Computed values

Task: estimate the DFT (r2SCAN) result for an O atom (bonded to 2 In and 2 Zn; 3.43 Å from the defect) at an O vacancy (charge +2; the missing O was bonded to 2 In and 1 Zn; nearest metals In at 2.1 Å, Zn at 2.2 Å, In at 2.3 Å, Zn at 2.6 Å and Zn at 3.2 Å) in a-In-Zn-O (cation ratio In:Zn = 1:2) (remark: such values missed their lab check; a learned potential made the glass).
Answer: quadrupole coupling C_Q of ¹⁷O 1.05 MHz and field-gradient asymmetry η 0.85

Task: estimate the HSE06 on r2SCAN geometries result for an O atom (bonded to 3 In and 1 Zn at 2.06 to 2.37 Å) in amorphous In-Ga-Zn oxide (In:Ga:Zn = 3:1:1) (defect-free, quenched sample 6) (remark: such values missed their lab check; a learned potential made the glass).
Answer: quadrupole coupling C_Q of ¹⁷O 2.78 MHz

Task: estimate the DFT (r2SCAN) result for an O atom (neighbours Ga at 1.83 Å (which has 4 O), Zn at 1.92 Å (3 O), Zn at 2.03 Å (4 O); 2.67 Å from the defect) at an O vacancy holding one H (charge -1; as H on metal; the missing O was bonded to 1 Ga and 3 Zn; nearest metals Zn at 1.3 Å, Ga at 1.7 Å, Zn at 2.0 Å, Zn at 2.1 Å and Zn at 3.2 Å) in a-Ga-Zn-O (cation ratio Ga:Zn = 1:2) (remark: such values missed their lab check; a learned potential made the glass; it may ionize in a larger cell; metals trap two of the electrons, and in HSE06 such forms are almost never as stable as charge +1).
Answer: quadrupole coupling C_Q of ¹⁷O 4.25 MHz and field-gradient asymmetry η 0.27

Q: What does HSE06 on r2SCAN geometries give for an O atom (bonded to 3 Ga; 3.15 Å from the defect) at an O vacancy holding one H (charge +1; as H on metal; the missing O was bonded to 3 Ga; nearest metals Ga at 1.9 Å, Ga at 2.2 Å, Ga at 2.2 Å, Ga at 3.2 Å and Ga at 3.4 Å) in amorphous form of Ga2O3 (remark: such values missed their lab check; a learned potential made the glass)?
A: The quadrupole coupling C_Q of ¹⁷O is 6.11 MHz.

Q: What does LAK on r2SCAN geometries give for an O atom (bonded to 4 Zn; 2.96 Å from the defect) at an O vacancy holding one H (charge -1; as H on metal; the missing O was bonded to 2 Ga and 2 Zn; nearest metals Zn at 1.8 Å, Zn at 2.2 Å, Ga at 2.7 Å, Ga at 3.1 Å and Ga at 3.4 Å) in amorphous In-Ga-Zn oxide (In:Ga:Zn = 1:3:6) (remark: such values missed their lab check; a learned potential made the glass; it may ionize in a larger cell; metals trap two of the electrons, and in HSE06 such forms are almost never as stable as charge +1; the sign means little, as η is near 1)?
A: The quadrupole coupling C_Q of ¹⁷O is -1.30 MHz.

Task: estimate the HSE06 on r2SCAN geometries result for an O atom (bonded to 2 In and 1 Ga at 1.91 to 2.13 Å) in amorphous In-Ga oxide (In:Ga = 1:1) (defect-free, quenched sample 6) (remark: such values missed their lab check; a learned potential made the glass).
Answer: quadrupole coupling C_Q of ¹⁷O 5.01 MHz

Q: What does HSE06 on r2SCAN geometries give for an O atom (bonded to 2 In and 1 Ga; to 3 In and 1 Ga without the defect; 3.53 Å from the defect) at interstitial H (charge -1; as a hydroxyl; nearest metals Ga at 2.5 Å, In at 2.6 Å, In at 2.7 Å, Ga at 2.8 Å and In at 3.5 Å) in a-In-Ga-O (cation ratio In:Ga = 2:1) (remark: such values missed their lab check; a learned potential made the glass; it may ionize in a larger cell; metals trap two of the electrons, and in HSE06 such forms are almost never as stable as charge +1)?
A: The quadrupole coupling C_Q of ¹⁷O is 5.80 MHz.

Q: What does DFT (r2SCAN) give for an O atom (bonded to 3 Ga at 1.86 to 2.04 Å) in a-Ga-Zn-O (cation ratio Ga:Zn = 2:1) (quenched sample no. 7, free of defects) (remark: such values missed their lab check; a learned potential made the glass)?
A: The quadrupole coupling C_Q of ¹⁷O is 5.88 MHz and the field-gradient asymmetry η is 0.70.

Task: estimate the DFT (r2SCAN) result for an O atom (bonded to 1 In and 3 Zn at 1.95 to 2.08 Å) in amorphous In-Ga-Zn oxide (In:Ga:Zn = 1:1:4) (defect-free, quenched sample 5) (remark: such values missed their lab check; a learned potential made the glass).
Answer: quadrupole coupling C_Q of ¹⁷O -2.20 MHz and field-gradient asymmetry η 0.83

Task: estimate the HSE06 on r2SCAN geometries result for an O atom (bonded to 1 In, 1 Ga and 1 Zn at 1.79 to 2.26 Å) in amorphous indium gallium zinc oxide with an atomic ratio of In:Ga:Zn = 1:4:1 (quenched sample no. 5, free of defects) (remark: such values missed their lab check; a learned potential made the glass).
Answer: quadrupole coupling C_Q of ¹⁷O 5.67 MHz

Task: estimate the DFT (r2SCAN) result for an O atom (bonded to 2 In and 2 Zn; 3.71 Å from the defect) at an O vacancy with one H 3.0 Å away (charge -1; as H on metal; the missing O was bonded to 1 In, 1 Ga and 1 Zn; the metals nearest to the vacant site are Zn at 1.6 Å, In at 2.0 Å, Ga at 2.5 Å, Zn at 3.1 Å and Zn at 3.5 Å) in amorphous InGaZnO4 generated with a cooling rate of 270 K/ps (remark: such values missed their lab check; a learned potential made the glass; it may ionize in a larger cell; metals trap two of the electrons, and in HSE06 such forms are almost never as stable as charge +1; includes a lasting rearrangement of the glass).
Answer: quadrupole coupling C_Q of ¹⁷O -2.65 MHz and field-gradient asymmetry η 0.81

Task: estimate the HSE06 on r2SCAN geometries result for an O atom (bonded to 1 In and 2 Ga; 3.53 Å from the defect) at interstitial H (charge -1; as H on metal; nearest metals In at 1.8 Å, In at 2.1 Å, Ga at 2.7 Å, Ga at 2.8 Å and In at 3.2 Å) in amorphous indium gallium zinc oxide with an atomic ratio of In:Ga:Zn = 2:3:1 (remark: such values missed their lab check; a learned potential made the glass; the structure isn't a minimum in HSE06; usually not the lowest form at this charge; includes a lasting rearrangement of the glass).
Answer: quadrupole coupling C_Q of ¹⁷O 6.20 MHz

Q: What does DFT (r2SCAN) give for an O atom (bonded to 1 In, 1 Ga and 2 Zn; 3.81 Å from the defect) at an O vacancy (charge 0; the missing O was bonded to 1 Ga and 3 Zn; nearest metals Zn at 1.2 Å, Ga at 1.4 Å, Zn at 3.0 Å, Zn at 3.2 Å and Ga at 3.2 Å) in amorphous indium gallium zinc oxide with an atomic ratio of In:Ga:Zn = 1:3:2 (remark: such values missed their lab check; a learned potential made the glass; includes a lasting rearrangement of the glass)?
A: The quadrupole coupling C_Q of ¹⁷O is -1.82 MHz and the field-gradient asymmetry η is 0.66.

Task: estimate the DFT (r2SCAN) result for an O atom (bonded to 3 In and 1 Ga at 1.88 to 2.57 Å) in amorphous In-Ga-Zn oxide (In:Ga:Zn = 4:1:1) (defect-free, quenched sample 5) (remark: such values missed their lab check; a learned potential made the glass).
Answer: quadrupole coupling C_Q of ¹⁷O -3.15 MHz and field-gradient asymmetry η 0.80

Q: What does HSE06 on r2SCAN geometries give for an O atom (bonded to 1 In and 3 Ga; 3.99 Å from the defect) at an O vacancy holding one H (charge +1; as H on metal; the missing O was bonded to 1 In and 2 Ga; nearest metals Ga at 1.8 Å, Ga at 1.9 Å, In at 2.1 Å, Ga at 3.0 Å and Ga at 3.3 Å) in a-In-Ga-O (cation ratio In:Ga = 1:2) (remark: such values missed their lab check; a learned potential made the glass)?
A: The quadrupole coupling C_Q of ¹⁷O is 2.29 MHz.

Q: What does HSE06 on r2SCAN geometries give for an O atom (bonded to 1 Ga and 3 Zn; 3.05 Å from the defect) at an O vacancy (charge +2; the missing O was bonded to 1 Ga and 2 Zn; nearest metals Zn at 2.0 Å, Zn at 2.7 Å, Ga at 2.7 Å, Zn at 2.8 Å and Zn at 3.0 Å) in amorphous Ga-Zn oxide (Ga:Zn = 1:5) (remark: such values missed their lab check; a learned potential made the glass; includes a lasting rearrangement of the glass)?
A: The quadrupole coupling C_Q of ¹⁷O is 1.99 MHz.

Q: What does DFT (r2SCAN) give for an O atom (bonded to 3 In at 2.06 to 2.16 Å) in amorphous form of In2O3 (quenched sample no. 5, free of defects) (remark: such values missed their lab check; a learned potential made the glass)?
A: The quadrupole coupling C_Q of ¹⁷O is 4.72 MHz and the field-gradient asymmetry η is 0.39.

Task: estimate the LAK on r2SCAN geometries result for an O atom (bonded to 1 Ga and 2 Zn; 3.57 Å from the defect) at an O vacancy (charge +2; the missing O was bonded to 2 Ga and 1 Zn; nearest metals Ga at 2.0 Å, Ga at 2.1 Å, Zn at 2.5 Å, Ga at 3.6 Å and Zn at 3.7 Å) in a-Ga-Zn-O (cation ratio Ga:Zn = 5:1) (remark: such values missed their lab check; a learned potential made the glass).
Answer: quadrupole coupling C_Q of ¹⁷O 4.72 MHz

Task: estimate the LAK on r2SCAN geometries result for an O atom (bonded to 2 In and 2 Zn; 3.02 Å from the defect) at an O vacancy with one H 2.9 Å away (charge -1; as H on metal; the missing O was bonded to 2 Ga and 1 Zn; the metals nearest to the vacant site are In at 2.1 Å, In at 2.1 Å, Zn at 2.2 Å, Zn at 3.3 Å and Ga at 3.4 Å) in amorphous In-Ga-Zn oxide (In:Ga:Zn = 2:1:2) (remark: such values missed their lab check; a learned potential made the glass; it may ionize in a larger cell; metals trap two of the electrons, and in HSE06 such forms are almost never as stable as charge +1; includes a lasting rearrangement of the glass).
Answer: quadrupole coupling C_Q of ¹⁷O -2.86 MHz

Task: estimate the DFT (r2SCAN) result for an O atom (bonded to 2 Ga and 1 Zn at 1.83 to 1.96 Å) in a-Ga-Zn-O (cation ratio Ga:Zn = 1:1) (quenched sample no. 8, free of defects) (remark: such values missed their lab check; a learned potential made the glass; the sign means little, as η is near 1).
Answer: quadrupole coupling C_Q of ¹⁷O 4.70 MHz and field-gradient asymmetry η 0.91

Q: What does DFT (r2SCAN) give for an O atom (bonded to 3 In and 1 Zn; 3.37 Å from the defect) at an O vacancy (charge 0; the missing O was bonded to 1 Ga and 3 Zn; nearest metals Zn at 1.6 Å, Ga at 1.7 Å, Zn at 2.3 Å, Zn at 2.5 Å and In at 3.2 Å) in amorphous indium gallium zinc oxide with an atomic ratio of In:Ga:Zn = 3:2:1 (remark: such values missed their lab check; a learned potential made the glass)?
A: The quadrupole coupling C_Q of ¹⁷O is -2.39 MHz and the field-gradient asymmetry η is 0.25.

Task: estimate the DFT (r2SCAN) result for an O atom (bonded to 2 In and 1 Zn; to 2 In and 2 Zn without the defect; 2.89 Å from the defect) at an O vacancy holding one H (charge -1; as H on metal; the missing O was bonded to 3 In and 1 Zn; nearest metals Zn at 1.8 Å, In at 1.9 Å, Zn at 2.0 Å, In at 2.8 Å and In at 3.7 Å) in a-In-Zn-O (cation ratio In:Zn = 1:3) (remark: such values missed their lab check; a learned potential made the glass; it may ionize in a larger cell; metals trap two of the electrons, and in HSE06 such forms are almost never as stable as charge +1; includes a lasting rearrangement of the glass).
Answer: quadrupole coupling C_Q of ¹⁷O 4.34 MHz and field-gradient asymmetry η 0.57

Q: What does LAK on r2SCAN geometries give for an O atom (neighbours In at 2.05 Å (which has 4 O), In at 2.11 Å (5 O), In at 2.23 Å (5 O); 2.37 Å from the defect) at an O vacancy holding one H (charge -1; as H on metal; the missing O was bonded to 4 In; nearest metals In at 1.7 Å, In at 1.9 Å, In at 2.6 Å, In at 2.6 Å and In at 4.0 Å) in amorphous indium gallium zinc oxide with an atomic ratio of In:Ga:Zn = 10:1:1 (remark: such values missed their lab check; a learned potential made the glass; it may ionize in a larger cell; metals trap two of the electrons, and in HSE06 such forms are almost never as stable as charge +1)?
A: The quadrupole coupling C_Q of ¹⁷O is 5.50 MHz and the field-gradient asymmetry η is 0.67.

Task: estimate the LAK on r2SCAN geometries result for an O atom (bonded to 2 In and 1 Zn; to 3 In and 1 Zn without the defect; 2.75 Å from the defect) at an O vacancy (charge +2; the missing O was bonded to 3 In; nearest metals In at 2.3 Å, In at 2.4 Å, In at 2.4 Å, In at 3.2 Å and In at 3.5 Å) in a-In-Zn-O (cation ratio In:Zn = 5:1) (remark: such values missed their lab check; a learned potential made the glass).
Answer: quadrupole coupling C_Q of ¹⁷O 4.69 MHz

Task: estimate the HSE06 on r2SCAN geometries result for an O atom (bonded to 3 In and 1 Zn; 3.80 Å from the defect) at an O vacancy with one H 3.7 Å away (charge +1; as H on metal; the missing O was bonded to 3 In and 1 Zn; the metals nearest to the vacant site are Zn at 1.6 Å, In at 2.1 Å, In at 2.6 Å, Zn at 3.0 Å and In at 3.0 Å) in amorphous In-Ga-Zn oxide (In:Ga:Zn = 5:1:3) (remark: such values missed their lab check; a learned potential made the glass).
Answer: quadrupole coupling C_Q of ¹⁷O 2.75 MHz

Q: What does HSE06 on r2SCAN geometries give for an O atom (bonded to 1 In and 2 Ga; 3.66 Å from the defect) at interstitial H (charge +1; as a hydroxyl; nearest metals Ga at 2.3 Å, Ga at 2.5 Å, Ga at 2.7 Å, In at 2.9 Å and In at 3.1 Å) in a-In-Ga-O (cation ratio In:Ga = 1:5) (remark: such values missed their lab check; a learned potential made the glass)?
A: The quadrupole coupling C_Q of ¹⁷O is 5.39 MHz.

Q: What does LAK on r2SCAN geometries give for an O atom (bonded to 2 In, 1 Ga and 1 Zn; 3.18 Å from the defect) at interstitial H (charge +1; as a hydroxyl; nearest metals Ga at 2.5 Å, In at 2.7 Å, In at 3.0 Å, Zn at 3.0 Å and Ga at 3.1 Å) in amorphous In-Ga-Zn oxide (In:Ga:Zn = 1:2:1) (remark: such values missed their lab check; a learned potential made the glass)?
A: The quadrupole coupling C_Q of ¹⁷O is 2.28 MHz.

Task: estimate the HSE06 on r2SCAN geometries result for an O atom (bonded to 4 In; 2.75 Å from the defect) at interstitial H (charge +1; as a hydroxyl; nearest metals Ga at 2.4 Å, In at 2.6 Å, In at 2.7 Å, In at 2.8 Å and In at 3.1 Å) in a-In-Ga-O (cation ratio In:Ga = 3:1) (remark: such values missed their lab check; a learned potential made the glass; the sign means little, as η is near 1).
Answer: quadrupole coupling C_Q of ¹⁷O 2.66 MHz

Q: What does DFT (r2SCAN) give for an O atom (of a hydroxyl; neighbours Zn at 2.08 Å (which has 4 O), In at 2.25 Å (5 O), In at 2.39 Å (6 O); H at 1.002 Å; 1.0 Å from the defect) at interstitial H (charge -1; as a hydroxyl; nearest metals In at 2.6 Å, Zn at 2.6 Å, In at 2.6 Å, In at 2.9 Å and Zn at 2.9 Å) in a-In-Zn-O (cation ratio In:Zn = 1:1) (remark: such values missed their lab check; a learned potential made the glass; metals trap two of the electrons, and in HSE06 such forms are almost never as stable as charge +1; includes a lasting rearrangement of the glass)?
A: The quadrupole coupling C_Q of ¹⁷O is -4.12 MHz and the field-gradient asymmetry η is 0.66.

Q: What does DFT (r2SCAN) give for an O atom (bonded to 2 In and 2 Zn; 2.90 Å from the defect) at an O vacancy (charge 0; the missing O was bonded to 4 In; nearest metals In at 1.4 Å, In at 2.0 Å, In at 2.4 Å, In at 2.8 Å and Zn at 3.7 Å) in amorphous In-Zn oxide (In:Zn = 2:1) (remark: such values missed their lab check; a learned potential made the glass)?
A: The quadrupole coupling C_Q of ¹⁷O is 4.01 MHz and the field-gradient asymmetry η is 0.43.

Q: What does DFT (r2SCAN) give for an O atom (bonded to 2 In and 1 Zn; 3.55 Å from the defect) at interstitial H (charge -1; as a hydroxyl; nearest metals Zn at 2.5 Å, Zn at 2.6 Å, Ga at 2.6 Å, Zn at 2.7 Å and Zn at 3.0 Å) in amorphous indium gallium zinc oxide with an atomic ratio of In:Ga:Zn = 5:1:6 (remark: such values missed their lab check; a learned potential made the glass; it may ionize in a larger cell; metals trap two of the electrons, and in HSE06 such forms are almost never as stable as charge +1; includes a lasting rearrangement of the glass)?
A: The quadrupole coupling C_Q of ¹⁷O is 4.84 MHz and the field-gradient asymmetry η is 0.48.

Q: What does HSE06 on r2SCAN geometries give for an O atom (bonded to 2 In, 1 Ga and 1 Zn; 3.84 Å from the defect) at interstitial H (charge +1; as a hydroxyl; nearest metals Zn at 2.4 Å, Ga at 2.4 Å, In at 2.4 Å, Zn at 2.6 Å and In at 2.7 Å) in amorphous indium gallium zinc oxide with an atomic ratio of In:Ga:Zn = 2:1:3 (remark: such values missed their lab check; a learned potential made the glass; includes a lasting rearrangement of the glass)?
A: The quadrupole coupling C_Q of ¹⁷O is 2.65 MHz.